Bi4 Ca1 Th1 (space group Cmcm, no. 63), (151)-oriented surface | r2SCAN+rVV10 | specific surface energy 0.69 J m-2
Zr3Ni (space group Cmcm), (010) surface, no spin | r²SCAN | specific surface energy 1.61 J m-2